Simulation summary

## IrAl2 in Fm-3m, -1% uniaxial strain parallel to [111]
SCAN results
mean density of states in a window of roughly ±0.2 eV centred on E_F: 0.393 states/eV per atom
average Fermi velocity: 8.922 10⁵ m/s
energy relative to the unstrained structure: 0.887 meV per atom
uniaxial stress (tension positive): -1.718 GPa

## MgIr2Ga2 in P4/mbm
vdW-DF2 results
mean density of states in a window of roughly ±0.2 eV centred on E_F: 0.251 states/eV per atom

## CdPt5Pd2 in I4/mmm
GGA-PBEsol results
mean density of states in a window of roughly ±0.2 eV centred on E_F: 1.176 states/eV per atom

## AgZnTe2 in I-42d, +3% uniaxial strain parallel to [110]
GGA-PBEsol results
mean density of states in a window of roughly ±0.2 eV centred on E_F: 0.624 states/eV per atom
energy relative to the unstrained structure: 2.141 meV per atom
uniaxial stress (tension positive): 0.970 GPa

## EuAuP in I-4m2
AM05+U+SOC results
mean density of states in a window of roughly ±0.2 eV centred on E_F: 0.273 states/eV per atom
highest spin moment of any atom: 6.720 Bohr magnetons
largest orbital moment magnitude on any atom: 0.044 Bohr magnetons

## Cu2ZnVS4 in I-42m
GGA-PBEsol results
remark: doubtful: it relaxed to a cell whose proportions differ from the given one's by over 8%
mean density of states in a window of roughly ±0.2 eV centred on E_F: 0.340 states/eV per atom
spin polarisation of the electronic states near the Fermi level: 99.83 %
highest spin moment of any atom: 0.924 Bohr magnetons

## HfZrNi2Si4 in P4mm, at p = 6 GPa
BEEF-vdW results
mean density of states in a window of roughly ±0.2 eV centred on E_F: 0.590 states/eV per atom

## BaNbP2 in R-3m
HSE results
mean density of states in a window of roughly ±0.2 eV centred on E_F: 0.528 states/eV per atom
average Fermi velocity: 4.442 10⁵ m/s

## Pt3Al5 in Cmmm, keeping the Pt3Cu5 lattice
DFT-LDA results
mean density of states in a window of roughly ±0.2 eV centred on E_F: 0.226 states/eV per atom

## PuNTe in P4/nmm
MS0 results
mean density of states in a window of roughly ±0.2 eV centred on E_F: 1.470 states/eV per atom
spin polarisation of the electronic states near the Fermi level: 76.89 %
highest spin moment of any atom: 3.974 Bohr magnetons

## Hf2Ti2N in Cmmm
SG4 results
mean density of states in a window of roughly ±0.2 eV centred on E_F: 0.700 states/eV per atom
Hill shear modulus: 42.84 GPa
VRH Young's modulus: 117.4 GPa
Poisson's ratio from the Hill-averaged bulk and shear moduli: 0.370
v_L (polycrystal): 4.663 km s⁻¹
speed of sound (shear waves, polycrystal): 2.116 km s⁻¹

## BaAlTe2F in P4/mmm, keeping the BaScTe2F lattice
DFT-LDA results
mean density of states in a window of roughly ±0.2 eV centred on E_F: 0.247 states/eV per atom